Calculated properties

DFT-r2SCAN gives Mn3Co20B6 in Fm-3m, No. 225 a degree of cancellation of the positive thermal expansivity contribution by negative-γ phonon modes at T = 300 K (r2SCAN meta-GGA) of 0.00 % and a r2SCAN full-QHA average linear CTE at 300 K of 13.8 ppm/K. DFT-r2SCAN gives FeN in F-43m, No. 216 a degree of cancellation of the positive thermal expansivity contribution by negative-γ phonon modes at T = 300 K (r2SCAN meta-GGA) of 62 %, a r2SCAN full-QHA average linear CTE at 300 K of 1.4 ppm/K and a Young's modulus times the square of the r2SCAN mean linear thermal expansion coefficient at 300 K of 0.297 J/(m³ K²). DFT-r2SCAN predicts that Nb3Te4 in P6_3/m, No. 176 has a degree of cancellation of the positive thermal expansivity contribution by negative-γ phonon modes at T = 300 K (r2SCAN meta-GGA) of 0.00 %, a r2SCAN full-QHA average linear CTE at 300 K of 10.8 ppm/K and a r2SCAN mismatch in average coefficient of linear thermal expansion at 300 K against a target of 21 × 10⁻⁶/K of 10.8 ppm/K. DFT-r2SCAN predicts that NaTa3O8 in P2_1/c, No. 14 has a degree of cancellation of the positive thermal expansivity contribution by negative-γ phonon modes at T = 300 K (r2SCAN meta-GGA) of 1 %, a r2SCAN full-QHA average linear CTE at 300 K of 6.5 ppm/K and a r2SCAN thermoelastic relaxation strength Δ at 300 K of 5.11 parts per thousand. DFT-r2SCAN predicts that GdNiC2 in Amm2 has a degree of cancellation of the positive thermal expansivity contribution by negative-γ phonon modes at T = 300 K (r2SCAN meta-GGA) of 0.00 %, a r2SCAN full-QHA average linear CTE at 300 K of 8.0 ppm/K and a Young's modulus times the square of the r2SCAN mean linear thermal expansion coefficient at 300 K of 15.0 J/(m³ K²). DFT-r2SCAN gives olivine-type BeAl2O4 a degree of cancellation of the positive thermal expansivity contribution by negative-γ phonon modes at T = 300 K (r2SCAN meta-GGA) of 0.00 %, a r2SCAN full-QHA average linear CTE at 300 K of 5.8 ppm/K and an abs(mean αL(300–1000 K) − 5 × 10⁻⁶/K) by r²SCAN of 2.99 ppm/K. In the lab, BeAl2O4 (Pnma) shows a linear thermal expansion coefficient of 6 10⁻⁶/K (chrysoberyl, principal axis 1). DFT-r2SCAN predicts that LiTa3O8 in P2_1/c, No. 14 has a degree of cancellation of the positive thermal expansivity contribution by negative-γ phonon modes at T = 300 K (r2SCAN meta-GGA) of 0.00 %, a r2SCAN full-QHA average linear CTE at 300 K of 8.9 ppm/K and a r2SCAN thermoelastic relaxation strength Δ at 300 K of 8.37 parts per thousand. DFT-r2SCAN gives YRuO4 in P2_1/c, No. 14 a degree of cancellation of the positive thermal expansivity contribution by negative-γ phonon modes at T = 300 K (r2SCAN meta-GGA) of 3 %, a r2SCAN full-QHA average linear CTE at 300 K of 6.0 ppm/K and a r2SCAN thermal pressure coefficient between 300 and 1000 K of 3.50 MPa/K. DFT-r2SCAN gives Al2Si2O7 in C2/c, No. 15 a degree of cancellation of the positive thermal expansivity contribution by negative-γ phonon modes at T = 300 K (r2SCAN meta-GGA) of 16 %, a r2SCAN full-QHA average linear CTE at 300 K of 2.2 ppm/K, a maximum directional CTE α_max (r2SCAN, 300 K) of 3.3 ppm/K, a lowest principal thermal expansivity at 300 K from r²SCAN of 0.3 ppm/K and a coefficient of linear thermal expansion α along the lowest-expansion axis (300 K, r²SCAN) of 0.3 ppm/K. DFT-r2SCAN predicts that Mo4GaAlC2 in P-6m2, No. 187 has a degree of cancellation of the positive thermal expansivity contribution by negative-γ phonon modes at T = 300 K (r2SCAN meta-GGA) of 0.00 % and a r2SCAN full-QHA average linear CTE at 300 K of 7.8 ppm/K. DFT-r2SCAN predicts that Ba2Hf7O16 in R-3 has a degree of cancellation of the positive thermal expansivity contribution by negative-γ phonon modes at T = 300 K (r2SCAN meta-GGA) of 0.00 %, a r2SCAN full-QHA average linear CTE at 300 K of 7.5 ppm/K, a maximum directional CTE α_max (r2SCAN, 300 K) of 7.7 ppm/K, a lowest principal thermal expansivity at 300 K from r²SCAN of 6.4 ppm/K and a coefficient of linear thermal expansion α along the lowest-expansion axis (300 K, r²SCAN) of 6.4 ppm/K. DFT-r2SCAN predicts that Heusler Co2ZrAl has a degree of cancellation of the positive thermal expansivity contribution by negative-γ phonon modes at T = 300 K (r2SCAN meta-GGA) of 0.00 % and a r2SCAN full-QHA average linear CTE at 300 K of 8.9 ppm/K. DFT-r2SCAN predicts that RuIr2 in P-3m1, No. 164 has a degree of cancellation of the positive thermal expansivity contribution by negative-γ phonon modes at T = 300 K (r2SCAN meta-GGA) of 0.00 % and a r2SCAN full-QHA average linear CTE at 300 K of 7.0 ppm/K. DFT-r2SCAN predicts that zinc-blende ZnS has a degree of cancellation of the positive thermal expansivity contribution by negative-γ phonon modes at T = 300 K (r2SCAN meta-GGA) of 9 %, a r2SCAN full-QHA average linear CTE at 300 K of 7.3 ppm/K and a r2SCAN mismatch in average coefficient of linear thermal expansion at 300 K against a target of 17 × 10⁻⁶/K of 9.89 ppm/K. In experiments on ZnS (F-43m), the linear thermal expansion coefficient is 6.36 10⁻⁶/K (zincblende, 300 K). DFT-r2SCAN predicts that Cu2InBSe4 in I-4, No. 82 has a degree of cancellation of the positive thermal expansivity contribution by negative-γ phonon modes at T = 300 K (r2SCAN meta-GGA) of 3 %, a r2SCAN full-QHA average linear CTE at 300 K of 11.2 ppm/K, a maximum directional CTE α_max (r2SCAN, 300 K) of 14.3 ppm/K, a lowest principal thermal expansivity at 300 K from r²SCAN of 3.0 ppm/K and a coefficient of linear thermal expansion α along the lowest-expansion axis (300 K, r²SCAN) of 3.0 ppm/K. DFT-r2SCAN gives BaTi2O5 in C2, No. 5 a degree of cancellation of the positive thermal expansivity contribution by negative-γ phonon modes at T = 300 K (r2SCAN meta-GGA) of 1 %, a r2SCAN full-QHA average linear CTE at 300 K of 10.7 ppm/K and a r2SCAN thermal pressure coefficient between 300 and 1000 K of 4.17 MPa/K. DFT-r2SCAN gives NaScHfO4 in Pmc2_1, No. 26 a degree of cancellation of the positive thermal expansivity contribution by negative-γ phonon modes at T = 300 K (r2SCAN meta-GGA) of 0.00 % and a r2SCAN full-QHA average linear CTE at 300 K of 10.2 ppm/K. DFT-r2SCAN gives ordered ScSe0.75S0.25 in Cmmm, No. 65 a degree of cancellation of the positive thermal expansivity contribution by negative-γ phonon modes at T = 300 K (r2SCAN meta-GGA) of 0.00 %, a r2SCAN full-QHA average linear CTE at 300 K of 13.1 ppm/K and a r2SCAN mismatch in average coefficient of linear thermal expansion at 300 K against a target of 21 × 10⁻⁶/K of 8.7 ppm/K. DFT-r2SCAN gives YNi5B2 in Immm, No. 71 a degree of cancellation of the positive thermal expansivity contribution by negative-γ phonon modes at T = 300 K (r2SCAN meta-GGA) of 0.00 % and a r2SCAN full-QHA average linear CTE at 300 K of 10.7 ppm/K. DFT-r2SCAN predicts that MgRh2P in Pnma, No. 62 has a degree of cancellation of the positive thermal expansivity contribution by negative-γ phonon modes at T = 300 K (r2SCAN meta-GGA) of 0.00 %, a r2SCAN full-QHA average linear CTE at 300 K of 12.3 ppm/K and an isentropic pressure derivative of temperature (∂T/∂p)_S at 300 K (r2SCAN meta-GGA) of 3.88 K/GPa. DFT-r2SCAN gives TiV3B8 in P6/mmm, No. 191 a degree of cancellation of the positive thermal expansivity contribution by negative-γ phonon modes at T = 300 K (r2SCAN meta-GGA) of 0.00 % and a r2SCAN full-QHA average linear CTE at 300 K of 5.8 ppm/K.